DFT results

compound  symmetry  system  theory  remark  result
TbBa2SbO6  Fm-3m  hole carriers  HSE06  -  Seebeck coefficient at 900 K (doping 1e+18 per cm³) 847 μV/K; Seebeck coefficient at 900 K (doping 1e+19 per cm³) 648 μV/K; Seebeck coefficient at 900 K (doping 1e+20 per cm³) 450 μV/K; Seebeck coefficient at 900 K (doping 1e+21 per cm³) 252 μV/K
ordered Ba1.5Sr0.5NF  Cm  hole carriers  r2SCAN with spin–orbit coupling  The undoped crystal's own electrons and holes change the coefficient by 10 μV/K or more up to 10¹⁸ per cm³ at 900 K, and the second set's often at heavier doping and lower temperature too. Those values hang on the gap, and on giving electrons and holes the same relaxation time. r2SCAN usually makes a gap too narrow. HSE06 gives these bands a gap of 2.14 eV; The holes are so heavy that they may hop rather than move in bands, which the calculation assumes  Seebeck coefficient at 900 K (doping 1e+18 per cm³) 498 μV/K; Seebeck coefficient at 900 K (doping 1e+19 per cm³) 692 μV/K; Seebeck coefficient at 900 K (doping 1e+20 per cm³) 499 μV/K; Seebeck coefficient at 900 K (doping 1e+21 per cm³) 300 μV/K
Al3Ir  P63/mmc  hole carriers  r2SCAN with spin–orbit coupling  The undoped crystal's own electrons and holes change the coefficient by 10 μV/K or more up to 10²¹ per cm³ at 300 K, up to 10²¹ at 600 K and up to 10²¹ at 900 K, and the second set's often at heavier doping and lower temperature too. Those values, of which some even have their sign reversed, hang on the overlap, and on giving electrons and holes the same relaxation time. HSE06 gives these bands no gap  Seebeck coefficient at 900 K (doping 1e+18 per cm³) -7 μV/K; Seebeck coefficient at 900 K (doping 1e+19 per cm³) -7 μV/K; Seebeck coefficient at 900 K (doping 1e+20 per cm³) -7 μV/K; Seebeck coefficient at 900 K (doping 1e+21 per cm³) -6 μV/K
ordered BaTe0.75Se0.25  Cmmm  hole carriers  r2SCAN with spin–orbit coupling  -  Seebeck coefficient at 900 K (doping 1e+18 per cm³) 665 μV/K; Seebeck coefficient at 900 K (doping 1e+19 per cm³) 467 μV/K; Seebeck coefficient at 900 K (doping 1e+20 per cm³) 276 μV/K; Seebeck coefficient at 900 K (doping 1e+21 per cm³) 119 μV/K
BaSb3  C2/m  conduction electrons  HSE06 with spin–orbit coupling  -  Seebeck coefficient at 900 K (doping 1e+18 per cm³) -5 μV/K; Seebeck coefficient at 900 K (doping 1e+19 per cm³) -6 μV/K; Seebeck coefficient at 900 K (doping 1e+20 per cm³) -13 μV/K; Seebeck coefficient at 900 K (doping 1e+21 per cm³) -66 μV/K
ScCuSeS  C2/m  conduction electrons  r2SCAN with spin–orbit coupling  The undoped crystal's own electrons and holes change the coefficient by 10 μV/K or more up to 10¹⁸ per cm³ at 900 K, and the second set's often at heavier doping and lower temperature too. Those values hang on the gap, and on giving electrons and holes the same relaxation time. r2SCAN usually makes a gap too narrow. HSE06 gives these bands a gap of 1.63 eV  Seebeck coefficient at 900 K (doping 1e+18 per cm³) -455 μV/K; Seebeck coefficient at 900 K (doping 1e+19 per cm³) -536 μV/K; Seebeck coefficient at 900 K (doping 1e+20 per cm³) -343 μV/K; Seebeck coefficient at 900 K (doping 1e+21 per cm³) -162 μV/K
ordered Ga0.75Al0.25N  P-43m  conduction electrons  r2SCAN with spin–orbit coupling  -  Seebeck coefficient at 900 K (doping 1e+18 per cm³) -448 μV/K; Seebeck coefficient at 900 K (doping 1e+19 per cm³) -254 μV/K; Seebeck coefficient at 900 K (doping 1e+20 per cm³) -97 μV/K
irarsite (IrAsS)  P213  conduction electrons  r2SCAN with spin–orbit coupling  -  Seebeck coefficient at 900 K (doping 1e+18 per cm³) -710 μV/K; Seebeck coefficient at 900 K (doping 1e+19 per cm³) -514 μV/K; Seebeck coefficient at 900 K (doping 1e+20 per cm³) -331 μV/K; Seebeck coefficient at 900 K (doping 1e+21 per cm³) -206 μV/K
Cs2PSe5  P-1  hole carriers  HSE06 with spin–orbit coupling  -  Seebeck coefficient at 900 K (doping 1e+18 per cm³) 732 μV/K; Seebeck coefficient at 900 K (doping 1e+19 per cm³) 533 μV/K; Seebeck coefficient at 900 K (doping 1e+20 per cm³) 335 μV/K; Seebeck coefficient at 900 K (doping 1e+21 per cm³) 144 μV/K
ordered In0.5Ga0.25Al0.25Te  C2  hole carriers  r2SCAN with spin–orbit coupling  The undoped crystal's own electrons and holes change the coefficient by 10 μV/K or more up to 10¹⁹ per cm³ at 600 K and up to 10²⁰ at 900 K, and the second set's often at heavier doping and lower temperature too. Those values, of which some even have their sign reversed, hang on the gap, and on giving electrons and holes the same relaxation time. r2SCAN usually makes a gap too narrow. HSE06 gives these bands a gap of 0.70 eV  Seebeck coefficient at 900 K (doping 1e+18 per cm³) -160 μV/K; Seebeck coefficient at 900 K (doping 1e+19 per cm³) -37 μV/K; Seebeck coefficient at 900 K (doping 1e+20 per cm³) 271 μV/K; Seebeck coefficient at 900 K (doping 1e+21 per cm³) 128 μV/K
PrKO2  R-3m  conduction electrons  HSE06  -  Seebeck coefficient at 900 K (doping 1e+18 per cm³) -693 μV/K; Seebeck coefficient at 900 K (doping 1e+19 per cm³) -495 μV/K; Seebeck coefficient at 900 K (doping 1e+20 per cm³) -299 μV/K; Seebeck coefficient at 900 K (doping 1e+21 per cm³) -127 μV/K
K2CdSe2O6  R-3m  hole carriers  r2SCAN with spin–orbit coupling  The holes are so heavy that they may hop rather than move in bands, which the calculation assumes  Seebeck coefficient at 900 K (doping 1e+18 per cm³) 840 μV/K; Seebeck coefficient at 900 K (doping 1e+19 per cm³) 642 μV/K; Seebeck coefficient at 900 K (doping 1e+20 per cm³) 443 μV/K; Seebeck coefficient at 900 K (doping 1e+21 per cm³) 243 μV/K
erniggliite (SnTl2As2S6)  -  conduction electrons  r2SCAN with spin–orbit coupling  -  Seebeck coefficient at 900 K (doping 1e+18 per cm³) -530 μV/K; Seebeck coefficient at 900 K (doping 1e+19 per cm³) -338 μV/K; Seebeck coefficient at 900 K (doping 1e+20 per cm³) -167 μV/K; Seebeck coefficient at 900 K (doping 1e+21 per cm³) -61 μV/K
CuGeIrS4  Imma  conduction electrons  HSE06 with spin–orbit coupling  -  Seebeck coefficient at 900 K (doping 1e+18 per cm³) -570 μV/K; Seebeck coefficient at 900 K (doping 1e+19 per cm³) -375 μV/K; Seebeck coefficient at 900 K (doping 1e+20 per cm³) -195 μV/K; Seebeck coefficient at 900 K (doping 1e+21 per cm³) -74 μV/K
CdCuAgSiTe4  I-4  hole carriers  HSE06 with spin–orbit coupling  -  Seebeck coefficient at 900 K (doping 1e+18 per cm³) 588 μV/K; Seebeck coefficient at 900 K (doping 1e+19 per cm³) 410 μV/K; Seebeck coefficient at 900 K (doping 1e+20 per cm³) 224 μV/K; Seebeck coefficient at 900 K (doping 1e+21 per cm³) 98 μV/K
Nb2MgBa3O9  P-3m1  conduction electrons  r2SCAN with spin–orbit coupling  -  Seebeck coefficient at 900 K (doping 1e+18 per cm³) -770 μV/K; Seebeck coefficient at 900 K (doping 1e+19 per cm³) -572 μV/K; Seebeck coefficient at 900 K (doping 1e+20 per cm³) -377 μV/K; Seebeck coefficient at 900 K (doping 1e+21 per cm³) -191 μV/K